Cu3AgZn2Si2Te8 in C2 by MS-PBEl (remark: doubtful: it includes the strain energy of another functional's geometry) → formation energy -0.14 eV atom⁻¹
orthorhombic Sn$_{2}$Cu$_{5}$Ni in Pmm2 by SevenNet-l3i5 (machine-learned potential) (remark: without LO-TO splitting) → highest optical phonon frequency at Γ 225 cm^-1